DFT results

Calculations on KAlSTe in I212121 with PET-OMAD-S (machine-learned potential) yield a bulk modulus B of 25 GPa.
With r2SCAN, we obtain for ordered Nb2Se0.5S0.5 in No. 74 (remark: doubtful: it includes the strain energy of another functional's geometry) an energy of mixing ΔE_mix (reference states: Nb2Se and Nb2S, both in space group P4/nmm) of 3.961 meV per atom.
Calculations on HfTi5Co4Li6 in Amm2 with MACE-MPA-0 (machine-learned potential) yield a maximum phonon frequency at Γ (simulation cell) of 410.2 cm^-1 and an energy of mixing ΔE_mix (reference states: Hf3Co2Li3 and Ti3Co2Li3, both in space group P-62m) of 3.757 meV per atom.
Calculations on Ag5Zn2Ga4 in No. 12 with PBEsol yield a calculated band gap of 0.0 eV.